Simulation summary

1. trigonal Ba3 Cu4 P4 [P-3m1]: DFT (r2SCAN) mean Bader charge on barium atoms 1.28 e, mean Bader charge on copper atoms 0.13 e, mean Bader charge on phosphorus atoms -1.09 e
2. orthorhombic Al4 Ir1 Y1 [Cmcm]: DFT (r2SCAN) mean Bader charge on yttrium atoms 1.59 e, mean Bader charge on iridium atoms -4.64 e, mean Bader charge on aluminum atoms 0.76 e
3. orthorhombic Fe6 Ir1 Ni5 [Cmmm]: DFT (r2SCAN) mean Bader charge on iron atoms 0.40 e, mean Bader charge on nickel atoms -0.27 e, mean Bader charge on iridium atoms -1.03 e
4. monoclinic Ge2 In1 Se3 Y6 [C2/m]: r2SCAN+rVV10 mean Bader charge on yttrium atoms 1.71 e, mean Bader charge on indium atoms -1.60 e, mean Bader charge on germanium atoms -2.06 e, mean Bader charge on selenium atoms -1.50 e
5. Ta4RuRh5 [P-1]: DFT (r2SCAN) mean Bader charge on tantalum atoms 1.35 e, mean Bader charge on ruthenium atoms -0.85 e, mean Bader charge on rhodium atoms -0.91 e
6. tetragonal Mg1 Pt2 [I41/amd]: DFT (r2SCAN) mean Bader charge on magnesium atoms 1.64 e, mean Bader charge on platinum atoms -0.82 e
7. orthorhombic Al1 Ca2 Zn5 [Cmcm]: DFT (r2SCAN) mean Bader charge on calcium atoms 1.36 e, mean Bader charge on zinc atoms -0.54 e, mean Bader charge on aluminum atoms -0.03 e
8. triclinic C8H11NO7 [P-1]: r2SCAN+rVV10 mean Bader charge on carbon atoms 0.56 e, mean Bader charge on hydrogen atoms 0.49 e, mean Bader charge on oxygen atoms -1.24 e, mean Bader charge on nitrogen atoms -1.20 e
9. rhombohedral Ac3 La1 Rb4 S8 [R-3m]: r2SCAN+rVV10 mean Bader charge on rubidium atoms 0.80 e, mean Bader charge on lanthanum atoms 1.94 e, mean Bader charge on actinium atoms 2.06 e, mean Bader charge on sulfur atoms -1.42 e
10. monoclinic barium acetylide [C2/c]: DFT (r2SCAN) mean Bader charge on barium atoms 1.56 e, mean Bader charge on carbon atoms -0.78 e
11. PdRh3Te6 [R3]: DFT (r2SCAN) mean Bader charge on palladium atoms -0.13 e, mean Bader charge on rhodium atoms -0.16 e, mean Bader charge on tellurium atoms 0.10 e
12. B1 rubidium fluoride: DFT (r2SCAN) mean Bader charge on rubidium atoms 0.88 e, mean Bader charge on fluorine atoms -0.88 e